First-principles data

| crystal | system | functional | result |
|---|---|---|---|
| CH3O adsorbed on Ru(0001) precovered with 1.3 PhEt per nm² | 1.59 nm² cell, PhEt: ethylbenzene | rev-vdW-DF2 | closest O(ads)–Ru(surf) contact 2.18 angstrom; d_C–H of the adsorbed species 1.10 angstrom; d_C–O of the adsorbed species 1.42 angstrom |
| acetone adsorbed on bare RuAl(110) | adsorbed without dissociation, 1.00/nm² | r2SCAN+rVV10 | shortest bond length between an O atom of the adsorbate and an Ru atom of the surface 2.17 angstrom; shortest bond length between an C atom of the adsorbate and an Ru atom of the surface 2.10 angstrom; shortest bond length between an O atom of the adsorbate and an Al atom of the surface 2.04 angstrom; largest change in carbon-oxygen bond length on adsorption 0.204 angstrom; largest change in carbon-hydrogen bond length on adsorption 0.016 angstrom |
| adsorbed RuO4 on clean RuO2(110) | adsorbed without dissociation, 0.85/nm² | rev-vdW-DF2 | shortest bond length between an O atom of the adsorbate and an Ru atom of the surface 1.95 angstrom |